Simulation summary

TS2 for cleavage of the Si–N bond of the SiCN model cluster Si(CH3)3-NHSiH3 by HF in water, 3 further explicit waters, etchant at 1 mol/L, associative path; at this point: Si-N breaks / B3LYP-D4/C-PCM / silicon–nitrogen separation along the bond to the leaving group 2.411 Å / absolute value of the imaginary frequency 48 cm-1
gaseous (CF3)2CHOH⁺, doublet, cation of: hexafluoroisopropanol / ωB97X-D3(BJ) / r(C–O) 1.297 Å / r(O–H) 0.980 Å / r(C–H) 1.093 Å / smallest carbon-carbon bond distance 1.549 Å / length of the longest carbon–carbon bond 2.040 Å / length of the shortest C-F bond 1.283 Å